Simulation summary

According to DFT (r2SCAN), Y<sub>2</sub>Ge [No. 189] has a calculated electronic band gap of 0.00 eV. At the r²SCAN+rVV10 level, BaSe<sub>2</sub>S [No. 113] shows a bulk modulus K of 37 GPa. At the HSEsol level, Mg2ZnTe3 [Cc] (remark: without LO-TO splitting) shows a top zone-centre optical mode of 270 cm^-1. At the Boltzmann equation in PET-OMat, on a structure that the potential relaxed and DFT didn't, with Li's mass set to 1 level, Li<sub>4</sub>Co<sub>3</sub>Fe(PO<sub>4</sub>)<sub>4</sub> [No. 6] (temperature: 300, mass of: Li, mass: 1.0) shows an average phonon linewidth-to-frequency ratio at room temperature from the Boltzmann transport equation using a machine-learned potential with the mass of one element altered of 4.42 %, a wave-like tunneling fraction of κ<sub>L</sub> at room temperature from the Boltzmann transport equation with a machine learning potential and one element's atomic mass altered of 15.53 %, a proportion of heat-carrying phonon scattering due to 4-phonon interactions at room temperature (Peierls-Boltzmann equation, machine-learning force field, one element assigned a different mass) of 8.1 % and a mean free path above which phonons carry half of the heat at room temperature (Boltzmann transport equation, machine-learned potential, altered mass for one element) of 14.7 nm.